Simulation summary

DFT-HSE06 predicts that Ba2Sr3CaO6 (C2) has a ΔE_mix vs. C2/m Sr5CaO6 and C2/m Ba5CaO6 of 18.50 meV atom⁻¹.